First-principles data

Q: What does DFT-PBEsol give for SnZnSbAs (space group I2₁2₁2₁, orthorhombic) (m/n superlattice, m = 1, n = 1)?
A: The formation enthalpy is -0.06 eV atom⁻¹.

Task: estimate the PBE+D3(BJ) result for ordered Hf₀.₅Zr₀.₅STe₀.₅Se₀.₅ (space group P3m1, trigonal) (m/n superlattice, m = 2, n = 2).
Answer: formation enthalpy -1.39 eV atom⁻¹

Q: What does PET-OMAD-S (machine-learned potential) give for SnIn₃PdCuAu₂ (space group Pmm2, orthorhombic) (m/n superlattice, m = 3, n = 3)?
A: The formation enthalpy is -0.22 eV atom⁻¹.

Task: estimate the MACE-MPA-0+D3(BJ) (machine-learned potential) result for ordered Zr₀.₅Ti₀.₅Cl₄ (space group P1̄, triclinic) (m/n superlattice, m = 2, n = 2).
Answer: formation enthalpy -1.88 eV atom⁻¹

Task: estimate the DFT (LDA) result for Fe4NiPtB6 (space group Amm2) (1 + 1 superlattice) (remark: doubtful: it includes the strain energy of another functional's geometry).
Answer: formation enthalpy -0.34 eV atom⁻¹

Task: estimate the RPBE result for a two-dimensional (2D) nanosheet of InS (remark: doubtful: it includes the strain energy of another functional's geometry).
Answer: formation enthalpy -0.53 eV atom⁻¹

Q: What does DFT-PBE give for PbSnPt₃TeS (space group R3m, rhombohedral) (m/n superlattice, m = 1, n = 1)?
A: The formation enthalpy is -0.30 eV atom⁻¹.

Q: What does WC give for ordered Ga₀.₅Al₀.₅As (space group Cm, monoclinic) (remark: doubtful: it includes the strain energy of another functional's geometry)?
A: The formation enthalpy is -0.38 eV atom⁻¹.

Q: What does r2SCAN+D3(BJ)-ATM give for GaInYScN₄ (space group R3̄m, rhombohedral) (m/n superlattice, m = 2, n = 2) (remark: doubtful: it includes the strain energy of another functional's geometry)?
A: The formation enthalpy is -1.05 eV atom⁻¹.

Q: What does PET-OMat-S+D3(BJ) (machine-learned potential) give for ordered BeBr₁.₅Cl₀.₅ (space group Cm, monoclinic)?
A: The formation enthalpy is -1.34 eV atom⁻¹.

Q: What does DFT-PBEsol give for ZrSnGeSiO8 (space group Pm) (1 + 1 superlattice)?
A: The formation enthalpy is -2.33 eV atom⁻¹.

Task: estimate the optB88-vdW result for BiSnNi₂ (space group P3̄m1, trigonal) (m/n superlattice, m = 4, n = 4) (remark: doubtful: it includes the strain energy of another functional's geometry).
Answer: formation enthalpy -0.13 eV atom⁻¹

Q: What does DFT-PBE give for ordered AlAs₀.₅P₀.₅ (space group P4/mmm, tetragonal) (m/n superlattice, m = 1, n = 1)?
A: The formation enthalpy is -0.26 eV atom⁻¹.

Task: estimate the WC result for TiHfCN (space group C2/m, monoclinic) (m/n superlattice, m = 1, n = 1).
Answer: formation enthalpy -1.60 eV atom⁻¹

Q: What does DFT (LDA) give for Ti₄CN₃ (space group Cmmm, orthorhombic) (remark: doubtful: it includes the strain energy of another functional's geometry)?
A: The formation enthalpy is -1.86 eV atom⁻¹.

Task: estimate the rev-vdW-DF2 result for VMoS₄ (space group P6̄m2, hexagonal).
Answer: formation enthalpy -1.04 eV atom⁻¹

Task: estimate the DFT-PBEsol result for ZrHfCN (space group C2/m, monoclinic) (m/n superlattice, m = 1, n = 1) (remark: doubtful: it includes the strain energy of another functional's geometry).
Answer: formation enthalpy -1.53 eV atom⁻¹

Task: estimate the DFT-PBE result for Sn₂ZnNa₆ (space group C2/m, monoclinic).
Answer: formation enthalpy -0.17 eV atom⁻¹

Task: estimate the PET-MAD-S 1.6 (machine-learned potential) result for ordered PbSnSe₀.₅S₀.₅Te (space group P4/mmm, tetragonal) (m/n superlattice, m = 2, n = 2).
Answer: formation enthalpy -0.40 eV atom⁻¹

Task: estimate the DFT-PBE result for ordered SnPbSeTe₀.₅S₀.₅ (space group P4/mmm, tetragonal) (m/n superlattice, m = 2, n = 2).
Answer: formation enthalpy -0.41 eV atom⁻¹

Task: estimate the MS2 result for ordered SnS₀.₅Se₀.₅ (space group Pmn2₁, orthorhombic) (remark: doubtful: it includes the strain energy of another functional's geometry).
Answer: formation enthalpy -0.42 eV atom⁻¹

Q: What does DFT-PBEsol give for Si3CSn2 (space group Cm)?
A: The formation enthalpy is 0.29 eV atom⁻¹.

Q: What does DFT-r2SCAN give for Pd2NiPtGe4 (space group Pm) (1 + 1 superlattice) (remark: doubtful: it includes the strain energy of another functional's geometry)?
A: The formation enthalpy is -0.40 eV atom⁻¹.

Task: estimate the DFT-PBEsol result for SnAlZr₃Hf₃ (space group R3̄, rhombohedral) (m/n superlattice, m = 2, n = 2).
Answer: formation enthalpy -0.28 eV atom⁻¹